Compound  Symmetry  Case  Functional  Remark  Result
AgCaSeI  R-3m, rhombohedral  -  PET-OMat-S+D3(BJ) (machine-learned potential)  -  lowest zone-center optical phonon frequency (negative if imaginary) 29.07 cm^-1
B5N3P2  Imm2, orthorhombic  -  DFT-PBEsol  -  mean atomic volume 7.9 Å³/atom
Bi4AsPSe3S  Cm, monoclinic  -  HISS  -  mean atomic volume 27.1 Å³/atom
BiCaS3  C2/m, monoclinic  -  PET-OMAD-S (machine-learned potential)  without LO-TO splitting  highest-frequency Γ mode without LO–TO splitting 382 cm^-1
ilmenite-type ZnSiO3  R-3  -2.25% uniaxial strain along [1-100]  r2SCANh  -  calculated energy gap 5.70 eV
V2Zr4C3  P31m, trigonal  -  SCAN  -  density of states N(E) averaged over approximately EF ± 0.2 eV 0.955 states/eV per atom
Sc4Se3SCl4  Fmm2, orthorhombic  +1% biaxial strain in the (001) plane  r2SCAN+D3(BJ)  -  longest S–neighbour distance in the first coordination sphere 2.622 angstrom; lattice strain perpendicular to the (001) planes -0.546 %
MgNaAs  R-3m, rhombohedral  -  PBEsol+D3(BJ)  doubtful: it includes the strain energy of another functional's geometry  E_f -0.60 eV per atom
AlYF6  Fm-3m, cubic  -  DFT-PBEsol  -  static relative permittivity 5.4
pyrite-type PtSb2  Pa-3  -2.25% biaxial strain in the (001) plane  DFT-PBEsol  -  lowest zone-center optical phonon frequency (negative if imaginary) 73.47 cm^-1
VGaFe2  P4/mmm  on the lattice of VGaRu2  SevenNet-l3i5 (machine-learned potential)  without LO-TO splitting  highest-frequency Γ mode without LO–TO splitting 216 cm^-1
GaCuS2  R-3m, rhombohedral  -  MACE-MPA-0 (machine-learned potential)  -  lowest zone-center optical phonon frequency (negative if imaginary) 74.31 cm^-1